Computed values

triclinic TiCl3 (space group No. 2) / r2SCAN+U+rVV10 / nearest-neighbour bond length d(Ti–Cl) 2.38 Å